First-principles data

aqueous-phase Ge–O hydrolysis of GeF₃-OSiH₃, a cluster mimicking the oxide on SiGe, with H₃O⁺ as the acid (3 additional explicit water molecules, 1 M etchant, associative mechanism) was studied in r²SCAN-D4/SMD//B3LYP-D4 (remark: this method missed its lab check), where its relative free energy ΔG of the adduct IM1 at 25 °C (separated reactants taken as zero) equals 11.5 kJ mol⁻¹, its Gibbs free energy of TS2 (Ge–O bond formation) relative to the separated reactants at 25 °C equals 13.8 kJ mol⁻¹, its ΔG(separated reactants → adduct Int2) at 25 °C equals -14.2 kJ mol⁻¹, its free energy of the H-transfer transition state TS3 relative to the isolated reactants at 25 °C equals 4.7 kJ mol⁻¹, its free energy of adduct intermediate IM3 with respect to the isolated reactants at 25 °C equals -11.4 kJ mol⁻¹ and its ΔG of adduct intermediate IM4 with respect to the separate reactants at 25 °C equals -5.8 kJ mol⁻¹.
SiF₃-OPO(OH)₂ + HF + H₃O⁺ in water, Si-O bond cleavage (cluster model of phosphosilicate glass) (microsolvated by 3 additional H2O, c(preassociated etchant) = 1 mol/L, associative path) was studied in LC-ωPBE-D3(BJ)/SMD//B3LYP-D4 (remark: this method missed its lab check), where its relative free energy ΔG of the adduct IM1 at 25 °C (separated reactants taken as zero) equals -29.7 kJ mol⁻¹.
Si–O bond cleavage in SiF₃-OSiH₃ (a cluster model of SiO₂) by F⁻ in aqueous solution (2 additional explicit water molecules, 1 M etchant, associative mechanism) was studied in ωB97M-V/SMD//B3LYP-D4 (remark: this method missed its lab check), where its relative free energy ΔG of the adduct IM1 at 25 °C (separated reactants taken as zero) equals -48.1 kJ mol⁻¹, its Gibbs free energy of TS2 (Si–O bond formation) relative to the separated reactants at 25 °C equals -30.7 kJ mol⁻¹, its ΔG(separated reactants → adduct Int2) at 25 °C equals -36.9 kJ mol⁻¹, its G(TS3, 2 H transfers) − ΣG(isolated reactants) at 25 °C equals 0.8 kJ mol⁻¹, its free energy of adduct intermediate IM3 with respect to the isolated reactants at 25 °C equals -17.3 kJ mol⁻¹ and its fourth transition-state free energy with respect to infinitely separated reactants (silicon–oxygen bond cleavage, 25 °C) equals -16.6 kJ mol⁻¹.
the aqueous reaction SiF₃-N(SiH₃)₂ + F⁻ (Si–N cleavage, SiN_x cluster model) (2 additional explicit water molecules, 1 M etchant, associative mechanism) was studied in ωB97M-V/C-PCM//B3LYP-D4 (remark: this method missed its lab check), where its relative free energy ΔG of the adduct IM1 at 25 °C (separated reactants taken as zero) equals -49.0 kJ mol⁻¹, its Gibbs free energy of TS2 (Si–O bond formation) relative to the separated reactants at 25 °C equals -27.5 kJ mol⁻¹, its ΔG(separated reactants → adduct Int2) at 25 °C equals -31.8 kJ mol⁻¹, its G(TS3, 2 H transfers) − ΣG(isolated reactants) at 25 °C equals 7.8 kJ mol⁻¹, its free energy of adduct intermediate IM3 with respect to the isolated reactants at 25 °C equals -53.2 kJ mol⁻¹ and its fourth transition-state free energy with respect to infinitely separated reactants (silicon–nitrogen bond cleavage, 25 °C) equals -50.7 kJ mol⁻¹.
the reaction of F⁻ with SiF₃-CF₃ in water that breaks the Si-C bond (cluster model of an as-made or post-plasma low-k film) (3 additional explicit water molecules, 1 M etchant, associative mechanism) was studied in PBE0-D3(BJ)/SMD//B3LYP-D4 (remark: this method missed its lab check), where its relative free energy ΔG of the adduct IM1 at 25 °C (separated reactants taken as zero) equals -76.1 kJ mol⁻¹, its Gibbs free energy of TS2 (Si–O bond formation) relative to the separated reactants at 25 °C equals -60.9 kJ mol⁻¹, its ΔG(separated reactants → adduct Int2) at 25 °C equals -85.2 kJ mol⁻¹, its ΔG of TS3 relative to separated reactants (Si–C bond breaking, H transfer, 25 °C) equals 29.0 kJ mol⁻¹ and its ΔGPC relative to isolated reactants (T = 25 °C) equals -169.8 kJ mol⁻¹.
the aqueous cleavage of the Si-O bond of Si(OSiH3)2(CH3)-OSiH3 (a cluster model of a low-k organosilicate) by water (helped by F⁻) (3 further explicit waters, etchant at 1 mol/L, associative path) was studied in PBE0-D3(BJ)/SMD//B3LYP-D4 (remark: this method missed its lab check), where its relative free energy ΔG of the adduct IM1 at 25 °C (separated reactants taken as zero) equals 68.1 kJ mol⁻¹, its G_rel of the 2nd TS (2 H transfers, T = 25 °C, zero at isolated reactants) equals 90.3 kJ mol⁻¹, its ΔG(separated reactants → adduct Int2) at 25 °C equals 82.1 kJ mol⁻¹ and its ΔG(TS3, Si–O cleavage + H transfer) vs. separated reactants at 25 °C equals 83.8 kJ mol⁻¹.
the aqueous cleavage of the Ge-O bond of Ge(OH)2F-OSiH3 (a cluster model of SiGe's oxide) by H3PO4 (3 further explicit waters, etchant at 1 mol/L, associative path) was studied in r²SCAN-D4/SMD//B3LYP-D4 (remark: this method missed its lab check), where its relative free energy ΔG of the adduct IM1 at 25 °C (separated reactants taken as zero) equals -21.0 kJ mol⁻¹.
the reaction Si(OSiH₃)(OH)F-OSiH₃ + HF + H₃PO₄ (aq, Si-O cleavage, SiO₂ cluster model) (microsolvated by 3 additional H2O, c(preassociated etchant) = 1 mol/L, associative path) was studied in r²SCAN-D4/SMD//B3LYP-D4 (remark: this method missed its lab check; a structure keeps a stray imaginary mode), where its relative free energy ΔG of the adduct IM1 at 25 °C (separated reactants taken as zero) equals 18.0 kJ mol⁻¹.